| Crystal | System | Functional | Remark | Result |
|---|---|---|---|---|
| bare (111) face of platinum | tetrakis(dimethylamido)hafnium adsorbed on a full inhibitor layer of butylphosphonic acid (bound by BuPO3H2 → PC4H10O3* + ½ H2; 4.8 per nm²), in-plane cell area 1.67 nm² | r2SCAN+rVV10 | - | smallest separation between an Hf atom of the molecule and an O atom of an inhibitor 2.41 Å; height of the precursor Hf atom above the topmost heavy atom of the undisturbed layer 2.3 Å; sum of the Bader net atomic charges over the adsorbed molecule 0.61 e |
| Mo(110), with half a layer of O in threefold hollows (2×1) | (cyclopentadienyl)tris(dimethylamido)hafnium adsorbed, 1.12 nm² cell | RPBE//r2SCAN+rVV10 | not checked against measurements; crowded by its periodic images | molecular ΔE_ads (negative for binding) 1.95 eV |
| Si(100)-(2×1) with one Si–OH and one Si–H per dimer and all Si–OH sites along the same edge of the row | reaction O-H* + HfCp(NMe2)3 → O-Hf(C5H5)(NMe2)2* + HNMe2 (HfCp(NMe2)3 = (cyclopentadienyl)tris(dimethylamido)hafnium), in-plane cell area 1.18 nm² | rev-vdW-DF2//r2SCAN+rVV10 | r2SCAN+rVV10 missed its lab check on barriers | transition-state energy relative to the adsorbed state -0.02 eV; ΔE‡ relative to the separated reactants -0.90 eV |
| Si(100)-(2×1), with one NH2 and one H on each dimer, and every NH2 on the same side of the row versus amorphous SiO2 with 4.1 OH per nm² | initial uptake of bis(cyclopentadienyl)ruthenium with no inhibitor, precursor pressure of 10 Pa | transition-state theory on ωB97M-V//r2SCAN+rVV10 (no better than guessing on published processes) | r2SCAN+rVV10 missed its lab check on sticking probabilities; first steps on ideal surfaces, not a film's selectivity; one patch of a glass that a learned potential made; the slab has a lower form; this approach missed its lab check on selectivity; uptake on nitrided Si may be too high | common logarithm of the ratio of the uptake rate on nitrided Si to that on SiO₂ at 150 °C -9.3; common logarithm of the ratio of the uptake rate on nitrided Si to that on SiO₂ at 250 °C -8.2; common logarithm of the ratio of the uptake rate on nitrided Si to that on SiO₂ at 350 °C -7.3 |
| amorphous HfO₂ film surface with an areal OH density of 6.7/nm² | trichloro(cyclopentadienyl)hafnium adsorbed on a full inhibitor layer of acetylacetone (enol) (bound by Hacac + OH* → C5H7O2* + H2O; 3.3 per nm²), less one molecule per cell,, in-plane cell area 1.19 nm² | transition-state theory on ωB97M-V//r2SCAN+rVV10 | not checked against measurements; one patch of a glass that a learned potential made; with estimated vibrations | log10(k_des/s⁻¹) for molecular desorption at 150 °C 12.1 |
| wurtzite CoO(0001) with 5.7 bridging OH per nm² (a model of native cobalt oxide) | reaction [C4H9O3P]* + Ru(tmm)(CO)3 → [C4H9O3P]Ru(tmm)(CO)2* + CO (Ru(tmm)(CO)3 = tricarbonyl(trimethylenemethane)ruthenium) at a full inhibitor layer of butylphosphonic acid (bound by BuPO3H2 → PC4H10O3* + H*; 2.8 per nm²), less one molecule per cell,, cell footprint 1.40 nm², gas pressure set to 10 Pa | transition-state theory on rev-vdW-DF2//r2SCAN+rVV10 | not checked against measurements; an unconfirmed saddle; this method nearly closes the oxide's gap; with estimated vibrations | log k (base 10, k in s⁻¹) for the surface reaction from the adsorbed state at 250 °C -5.0 |
| bare (100) face of copper | full inhibitor layer of butanethiol (bound by BuSH → C4H9S* + ½ H2), 5.9 molecules per nm² in a 1.01 nm² surface cell | r2SCAN+rVV10 | - | electron work function 2.62 eV |
| bare (0001) face of ruthenium | TiBr4 adsorbed on a full inhibitor layer of butanethiol (bound by BuSH → C4H9S* + ½ H2; 5.7 per nm²), less one molecule per cell,, in-plane cell area 1.57 nm² | r2SCAN+rVV10 | it binds more strongly between the inhibitors; the adsorbed precursor is ionized, so this holds only at about one per cell | smallest separation between an Br atom of the molecule and an H atom of an inhibitor 2.85 Å; height of the precursor Ti atom above the topmost heavy atom of the undisturbed layer 0.7 Å; sum of the Bader net atomic charges over the adsorbed molecule -0.51 e |
| amorphous Si3N4 with 4.3 NH2 and 4.3 NH per nm², carrying the product of CoCp(CO)2 → Co(C5H5)(CO)* + CO | reaction Co(C5H5)(CO)* + H2 → Co(C5H5)(CO)(H2) (which leaves the surface, with the co-reactant's H-H bond parted), 1.16 nm² cell | rev-vdW-DF2//r2SCAN+rVV10 | not checked against measurements; a structure isn't fully relaxed; its edge-sharing tetrahedra may be unusually reactive; one patch of a glass that a learned potential made; the precursor's own reaction is doubtful; the slab has a lower form | energy of the adsorbed products relative to the separated reactants -0.14 eV; reaction energy from the separated reactants to the separated products 0.34 eV; energy cost of desorbing the volatile by-product 0.48 eV |
| pristine C54-TiSi₂(001) | tetrakis(dimethylamido)hafnium adsorbed on a full inhibitor layer of 3-hexyne (bound by hexyne → C6H9* + H*; 2.6 per nm²), less one molecule per cell,, cell footprint 1.57 nm², gas pressure set to 10 Pa | transition-state theory on optB88-vdW//r2SCAN+rVV10 | not checked against measurements; the slab has a lower form; with estimated vibrations | log10 of the equilibrium fractional coverage by the intact molecule at 250 °C, ignoring reactions -1.5 |
| bare (110) face of tungsten | reaction C2H5S* → C2H5* + S* at a full inhibitor layer of diethyl sulfide (bound by Et2S → C2H5S* + C2H5*; 2.7 per nm²), in-plane cell area 1.48 nm² | transition-state theory on rev-vdW-DF2//r2SCAN+rVV10 | r2SCAN+rVV10 missed its lab check on layers' densities and losses; the products may lie far above their lowest places; with estimated vibrations | log10(k_rev/s⁻¹) at 250 °C 3.0 |
| Si0.5Ge0.5(100), with OH on each dimer's Si and H on its Ge, on alternate sides of the row | reaction Ge-H* + MoCl5 → Ge-MoCl4* + HCl, 1.22 nm² cell | rev-vdW-DF2//r2SCAN+rVV10 | not checked against measurements; one random arrangement of the alloy | reaction energy from the separated reactants to the separated products -1.00 eV |
| amorphous SiO₂ film surface with an areal OH density of 4.1/nm² | reaction O-[C3H9Si]* + ZrCp(NMe2)3 → O-Zr(C5H5)(NMe2)2* + [C3H9Si]NMe2 (ZrCp(NMe2)3 = (cyclopentadienyl)tris(dimethylamido)zirconium) at a full inhibitor layer of (dimethylamino)trimethylsilane (bound by SiMe3(NMe2) + H* → SiC3H9* + C2H7N; 2.8 per nm²), less one molecule per cell,, in-plane cell area 1.45 nm² | ωB97M-V//r2SCAN+rVV10 | not checked against measurements; a higher saddle may lie on the way; from a constrained structure, not a true saddle; one patch of a glass that a learned potential made; the slab has a lower form | ΔE‡ relative to the separated reactants 1.78 eV; transition-state energy relative to the adsorbed state 2.61 eV |
| hydroxylated monoclinic ZrO2(-111), with 4.5 bridging OH per nm², carrying the product of O-H* + MoO2Br2 → O-MoO2Br* + HBr | reaction MoO2Br* + H2 → MoHOBr(OH)*, 1.33 nm² cell | r2SCAN+rVV10 | - | H–O separation at the saddle point for the bond that forms 1.20 Å; Mo–H separation at the saddle point for the bond that forms 1.90 Å; H-H separation in the transition state, bond broken in the reaction 1.07 Å; TS imaginary frequency (lower bound) 1462 cm⁻¹ |
| amorphous Al₂O₃ film surface with an areal OH density of 7.2/nm² | reaction O-H* + MoCl5 → O-MoCl4* + HCl at a full inhibitor layer of FC6H4NH2 (bound by FC6H4NH2 + OH* → C6H5NF* + H2O; 3.6 per nm²), in-plane cell area 1.11 nm² | rev-vdW-DF2//r2SCAN+rVV10 | not checked against measurements; from a constrained structure, not a true saddle; one patch of a glass that a learned potential made; the adsorbed precursor is ionized, so this holds only at about one per cell; the slab has a lower form | transition-state energy relative to the adsorbed state 1.57 eV |
| a-TiO₂ (4.1 OH/nm²) after the reaction O-H* + Mo(NtBu)2(NMe2)2 → O-Mo(NtBu)2(NMe2)* + HNMe2 | H2 adsorbed, cell footprint 1.46 nm², gas pressure set to 10 Pa | transition-state theory on HSE06-D3(BJ)//r2SCAN+rVV10 | not checked against measurements; one patch of a glass that a learned potential made; the precursor's own reaction is doubtful | log10 of the equilibrium fractional coverage by the intact molecule at 250 °C, ignoring reactions -8.4 |